DFT results

When AgZr4 (space group I4/mmm) is calculated with r2SCAN+D3(BJ), the energy of formation is 0.0 eV/atom.
We ran optPBE-vdW on MoTa2ZrS8 (space group Cm) and found that its computed band gap is 0.0 eV.
We ran optB88-vdW on VZn2S4 (space group I-4) and found that its energy of formation is -1.0 eV/atom.
When FeMo4 (space group I4/m) is calculated with r²SCAN, the net moment is 0.5 μB/atom.